Computed values

TASK gives a Si vacancy near the SiO2/relaxed Si0.75Ge0.25(001) interface (in the Si0.75Ge0.25, 7.9 Å away from interface 1, site bonded to 1 germanium and 3 silicon atoms) (remark: one site in one model; shallow levels aren't counted; the defect moves or rebonds away from this site) an equilibrium trap charge state with the Fermi level at E_v of Si0.75Ge0.25 of 0.00 e and a favored charge state under n-type-limit conditions, E_F = E_C of Si0.75Ge0.25 of -2 e. HSE06 predicts that S_Si + H near the HfO2/SiO2/Si0.75Ge0.25(001) interface, Si0.75Ge0.25 pseudomorphically strained to Si (Si0.75Ge0.25 side, 2.5 Å from interface 1, i.e. the upper (001) face of Si0.75Ge0.25 meeting SiO2) (remark: one site in one model; shallow levels aren't counted; includes a wider rearrangement of the stack) has an equilibrium trap charge state with the Fermi level at E_v of Si0.75Ge0.25 of 1 e and a favored charge state under n-type-limit conditions, E_F = E_C of Si0.75Ge0.25 of -1 e.